DFT results

Formula & Symmetry & System & Method & Computed smallest direct gap [eV] & observed \\
\hline
rock-salt lithium chloride & - & - & PBEsol & 6.373 & band gap = 9.4 eV (NaCl structure) \\
Na$_{2}$O (sodium oxide) & Fm$\bar{3}$m & -3% axial strain along [001] at fixed cross-section & GW (G₀W₀@PBE) & 3.810 & - \\
MgO (magnesium oxide) & Fm$\bar{3}$m & [001], [110] shear strain component = +3.38% & HSE06@PBE & 6.334 & unstrained MgO (magnesia, Fm-3m): band gap = 7.8 eV \\
marcasite-type ruthenium diarsenide & - & at 6 gigapascals & PBEsol & 0.841 & - \\